| crystal | symmetry | case | functional | electron deformation potential [eV] |
|---|---|---|---|---|
| Mg14CdZnO16 | P4/mmm, #123 | - | strained cells' levels (r²SCAN, without spin-orbit coupling) | 7.0 |
| CaMgZnAs2 | P3m1, #156 | temperature: 900, bands: hse06, carriers: electrons, doping: 19 | strained cells' levels (r²SCAN, without spin-orbit coupling) | 3.7 |
| BaV2O6 (barium metavanadate) | Pbcn, #60 | - | strained cells' levels (r²SCAN, without spin-orbit coupling) | 2.2 |
| BiZnO3 | R3, #146 | - | strained cells' levels (r²SCAN, without spin-orbit coupling) | 2.1 |
| Zn2TeSe | I-42d | - | strained cells' levels (r²SCAN, without spin-orbit coupling) | 6.7 |
| NaGaW2O8 | P2/c, #13 | - | strained cells' levels (r²SCAN, without spin-orbit coupling) | 1.0 |
| CuMg2GaSe4 | I-4, #82 | temperature: 600, bands: hse06, carriers: electrons, doping: 19 | strained cells' levels (r²SCAN, without spin-orbit coupling) | 4.5 |
| La2ZnO4 | P42/ncm | temperature: 900, bands: hse06, carriers: electrons, doping: 19 | strained cells' levels (r²SCAN, without spin-orbit coupling) | 2.5 |